Relaxed structures from a DFT study of Cl on Te's site next to a vacancy of Cd in CdTe (F-43m)

They can include metastable forms and reference structures, such as a clean host or a free molecule. Learned potentials proposed many of the starting structures, and made any amorphous part.

A periodic cell (Cd127ClTe127, charge -1), relaxed in r2SCAN:
255
Lattice="-13.1149 13.1149 13.1149 13.1149 -13.1149 13.1149 13.1149 13.1149 -13.1149" pbc="T T T"
Te 11.476 11.474 -8.208
Cd 6.567 6.569 -6.562
Cd 9.84 9.842 -6.568
Cd 16.391 9.827 -6.566
Cd 13.105 13.114 -6.566
Cd 9.818 16.407 -6.557
Te 8.195 4.917 -4.918
Te 14.754 4.918 -4.92
Te 4.919 8.199 -4.917
Te 11.474 8.197 -4.92
Te 8.196 11.476 -4.92
Te 8.172 18.055 -4.923
Cd 6.555 3.278 -3.277
Cd 13.118 3.281 -3.275
Cd 3.279 6.56 -3.275
Cd 9.837 6.559 -3.276
Cd 16.397 6.553 -3.279
Cd 6.559 9.84 -3.275
Cd 13.115 9.838 -3.282
Cd 3.277 13.124 -3.269
Cd 9.831 13.119 -3.279
Cd 6.541 16.406 -3.277
Cd 3.142 19.734 -3.137
Te 14.758 1.646 -1.631
Te 4.904 4.904 -1.638
Te 11.472 4.916 -1.633
Te 18.038 4.913 -1.64
Te 1.637 8.198 -1.635
Te 8.193 8.194 -1.633
Te 14.752 8.193 -1.64
Te 4.924 11.48 -1.631
Te 11.471 11.474 -1.64
Te 8.191 14.76 -1.64
Te 4.901 18.046 -1.648
Cd 3.142 22.81 -0.061
Cd 13.115 0.004 0.005
Cd 19.687 -0.001 0.007
Cd 3.248 3.219 -0.044
Cd 9.825 3.271 0.002
Cd 16.392 3.293 0.018
Cd 22.947 3.258 0.004
Cd 6.548 6.547 0.002
Cd 13.111 6.558 0.012
Cd 19.663 6.556 0.01
Cd 3.282 9.837 0.005
Cd 9.836 9.833 0.012
Cd 0.005 13.126 -0.004
Cd 6.57 13.115 0.018
Cd 3.277 16.409 0.007
Cd 9.834 16.385 0.011
Cd 6.536 19.669 0.004
Te 14.756 -1.639 1.64
Te 4.904 1.626 1.627
Te 11.476 1.645 1.645
Te 18.034 1.643 1.643
Te 24.599 1.623 1.626
Te 1.644 4.894 1.618
Te 8.195 4.917 1.642
Te 21.31 4.916 1.641
Te -1.643 8.191 1.642
Te 4.923 8.198 1.645
Te 1.639 11.478 1.64
Te 14.75 11.472 1.636
Te 4.92 14.757 1.643
Te 8.194 18.032 1.641
Te 1.625 18.063 1.61
Te 4.901 21.321 1.626
Te 1.632 24.584 1.612
Te 14.759 4.94 1.664
Te 11.477 8.199 1.655
Te 18.019 8.196 1.654
Te 8.218 11.481 1.664
Te 11.474 14.741 1.654
Cd -0.006 22.946 3.237
Cd 13.11 -3.275 3.277
Cd 3.252 -0.025 3.257
Cd 9.818 0 3.265
Cd 16.394 0.004 3.283
Cd 22.943 -0.001 3.264
Cd -0.002 3.263 3.267
Cd 6.546 3.268 3.266
Cd 13.113 3.291 3.295
Cd 19.661 3.292 3.29
Cd 3.277 6.54 3.265
Cd -3.29 6.556 3.287
Cd 9.832 6.554 3.3
Cd 16.363 6.601 3.339
Cd 0.003 9.832 3.277
Cd 6.569 9.835 3.295
Cd 13.12 9.842 3.3
Cd -3.268 13.12 3.269
Cd 3.281 13.117 3.283
Cd 9.879 13.085 3.339
Cd 0.007 16.418 3.254
Cd 6.569 16.383 3.29
Cd 3.277 19.666 3.264
Te 14.753 -4.916 4.917
Te 4.913 -1.637 4.916
Te 11.466 -1.634 4.912
Te 18.043 -1.644 4.908
Te 1.641 1.635 4.916
Te 8.192 1.642 4.915
Te 14.756 1.642 4.923
Te 21.307 1.643 4.916
Te -1.639 4.913 4.913
Te 4.92 4.914 4.915
Te 11.484 4.932 4.934
Te 18.019 4.93 4.932
Te -4.933 8.196 4.931
Te 1.643 8.188 4.912
Te 8.209 8.206 4.934
Te -1.638 11.475 4.917
Te 4.919 11.478 4.923
Te 8.208 14.741 4.932
Te -4.908 14.762 4.911
Te 1.633 14.765 4.908
Te -1.64 18.041 4.909
Te 4.92 18.029 4.916
Te -4.911 21.312 4.909
Te 1.637 21.313 4.907
Te 14.707 8.216 4.994
Te 11.494 11.429 4.994
Cd 0.005 19.677 6.547
Cd 13.111 -6.554 6.556
Cd 9.831 -3.278 6.553
Cd 16.397 -3.271 6.553
Cd 6.552 0.002 6.554
Cd 13.105 0.009 6.559
Cd 19.667 0.004 6.556
Cd 3.279 3.275 6.554
Cd 9.829 3.294 6.559
Cd 16.367 3.301 6.583
Cd 0 6.553 6.553
Cd 6.572 6.551 6.559
Cd 19.612 6.601 6.588
Cd -3.277 9.833 6.556
Cd 3.287 9.827 6.559
Cd -6.531 13.119 6.553
Cd 0.006 13.119 6.554
Cd 6.579 13.089 6.583
Cd 9.879 16.334 6.588
Cd -3.268 16.404 6.553
Cd 3.281 16.389 6.556
Cd 6.57 19.655 6.558
Cd 12.973 6.619 6.694
Cd 9.897 9.695 6.694
Te 14.75 -8.193 8.2
Te 4.924 -4.926 8.192
Te 11.47 -4.917 8.199
Te 1.64 -1.638 8.193
Te 8.196 -1.637 8.197
Te 14.755 -1.635 8.195
Te -1.649 1.646 8.192
Te 4.927 1.65 8.202
Te 18.028 1.642 8.195
Te 11.476 1.651 8.198
Te 1.641 4.918 8.197
Te 8.225 4.948 8.21
Te 14.747 4.946 8.203
Te -1.639 8.193 8.199
Te 4.929 8.199 8.198
Te 17.956 8.216 8.243
Te -4.915 11.472 8.2
Te 1.643 11.477 8.195
Te 8.224 11.469 8.203
Te 11.494 14.678 8.243
Te -1.638 14.756 8.198
Te 4.919 14.75 8.195
Te 8.218 18.009 8.191
Te 11.657 8.379 8.38
Cd 9.941 6.664 9.747
Cd 9.836 -6.569 9.84
Cd 6.559 -3.282 9.832
Cd 13.115 -3.275 9.835
Cd 3.282 0.004 9.829
Cd 9.84 0.011 9.831
Cd -0.005 3.281 9.832
Cd 6.581 3.304 9.828
Cd 13.109 3.32 9.842
Cd -3.291 6.558 9.84
Cd 3.289 6.562 9.831
Cd -6.579 9.842 9.83
Cd 0.003 9.838 9.835
Cd 6.598 9.831 9.842
Cd -9.815 13.137 9.824
Cd -3.277 13.116 9.84
Cd 3.287 13.114 9.846
Cd 6.569 16.378 9.838
Cd 9.897 12.979 9.978
Te 14.571 8.379 11.294
Te 11.657 11.293 11.294
Te 11.477 -8.212 11.473
Te 8.193 -4.924 11.479
Te 4.918 -1.64 11.473
Te 11.474 -1.637 11.476
Te 1.638 1.641 11.474
Te 8.204 1.649 11.475
Te 14.752 1.651 11.474
Te -1.646 4.916 11.479
Te 4.926 4.926 11.475
Te 11.479 4.956 11.472
Te -4.934 8.199 11.473
Te 1.641 8.197 11.476
Te 8.234 8.201 11.472
Te -8.274 11.429 11.457
Te -1.639 11.474 11.48
Te 4.929 11.474 11.474
Te -4.933 14.741 11.477
Te 8.209 14.738 11.467
Cd 13.204 6.664 13.009
Cd 9.941 9.926 13.009
Cd 13.111 -6.569 13.114
Cd 3.279 -3.282 13.112
Cd 9.837 -3.281 13.113
Cd -0.004 0.002 13.112
Cd 6.566 0.005 13.103
Cd 3.283 3.289 13.103
Cd 9.86 3.312 13.091
Cd -0.003 6.559 13.114
Cd 6.59 6.582 13.091
Cd -3.291 9.833 13.114
Cd 3.289 9.842 13.111
Cd 12.973 12.979 13.054
Cd -6.618 13.085 13.071
Te 4.925 1.647 14.744
Te 11.475 1.649 14.746
Te 8.202 4.924 14.748
Te 4.926 8.198 14.746
Te 11.479 8.201 14.716
Te -4.943 11.481 14.733
Te 8.226 11.462 14.725
Te 8.195 -1.639 14.755
Te 1.639 4.917 14.756
Te -1.646 8.194 14.757
Cd 6.556 -3.28 16.395
Cd 3.282 0.004 16.367
Cd -0.002 3.278 16.395
Cd 6.568 3.29 16.382
Cd -3.281 6.547 16.402
Cd 3.283 6.569 16.384
Cd 9.86 6.582 16.36
Cd -6.574 9.835 16.382
Cd 6.581 9.844 16.369
Te 4.921 -1.615 18.03
Te 1.663 1.642 18.03
Te -1.641 4.904 18.046
Te 4.925 4.929 18.026
Te -4.924 8.198 18.028
Cd 3.3 -3.266 19.651
Cd 0.012 0.022 19.651
Cd 3.282 3.306 19.668
Cl 1.911 -1.368 21.04
Te 4.921 1.643 21.288
Cd 0.005 3.258 22.945
Te 1.592 1.563 24.572
